Simulation summary

Crystal  Space group  Case  Functional  Result
Si₇C₆Ge  Cm  -  GFN1-xTB (tight binding)  lowest Γ-point phonon frequency excluding acoustic modes (imaginary reported as negative) -564.2 cm-1
MgZn₂O₃  P-3m1  -  PBE+D4  lowest Γ-point phonon frequency excluding acoustic modes (imaginary reported as negative) 114.0 cm-1; direction-averaged optical dielectric constant 4.508
VWO₄  I-4m2  -  GGA-PBEsol  lowest Γ-point phonon frequency excluding acoustic modes (imaginary reported as negative) 152.0 cm-1
HgZn₃S₄  P3m1  biaxial ε_∥ = +0.75%, (0001) plane  GGA-PBE  lowest Γ-point phonon frequency excluding acoustic modes (imaginary reported as negative) 32.13 cm-1
MoSn₂  P6₂22  -  PET-MAD-S 1.6 (machine-learned potential)  lowest Γ-point phonon frequency excluding acoustic modes (imaginary reported as negative) 82.94 cm-1
Sc₃GaN₄  R-3m  using the Sc₃InN₄ cell parameters  GGA-PBEsol  lowest Γ-point phonon frequency excluding acoustic modes (imaginary reported as negative) 72.13 cm-1; direction-averaged optical dielectric constant 10.42; static refractive index n(0) averaged over directions 3.228
NbSiAs  P4/nmm  -  PET-OMAD-S (machine-learned potential)  lowest Γ-point phonon frequency excluding acoustic modes (imaginary reported as negative) 116.2 cm-1
MnNi₂Si  Fm-3m  -  SevenNet-l3i5 (machine-learned potential)  lowest Γ-point phonon frequency excluding acoustic modes (imaginary reported as negative) 136.7 cm-1
InGa₂NAs₂  P3m1  -  PET-OMAD-S (machine-learned potential)  lowest Γ-point phonon frequency excluding acoustic modes (imaginary reported as negative) 44.20 cm-1
CuAu-type InGaP₂  -  -  GGA-PBE  lowest Γ-point phonon frequency excluding acoustic modes (imaginary reported as negative) 80.71 cm-1
VTaGe4  Pmc21  -  PET-OMat-S (machine-learned potential)  lowest Γ-point phonon frequency excluding acoustic modes (imaginary reported as negative) 77.70 cm-1
MgZnO2  R-3m  +1.6% biaxial strain in the (0001) plane  MACE-MPA-0 (machine-learned potential)  lowest Γ-point phonon frequency excluding acoustic modes (imaginary reported as negative) 147.3 cm-1
Ag₂Cu₃Se₄  P-43m  -  SevenNet-l3i5 (machine-learned potential)  lowest Γ-point phonon frequency excluding acoustic modes (imaginary reported as negative) -41.27 cm-1
Sc₂La  Fd-3m  -  AM05  lowest Γ-point phonon frequency excluding acoustic modes (imaginary reported as negative) -132.3 cm-1
K₂TaSbO₆  P4/mmm  -  PET-OMat-S (machine-learned potential)  lowest Γ-point phonon frequency excluding acoustic modes (imaginary reported as negative) 18.50 cm-1
MnPtAs  F-43m  -  r²SCAN  lowest Γ-point phonon frequency excluding acoustic modes (imaginary reported as negative) 156.8 cm-1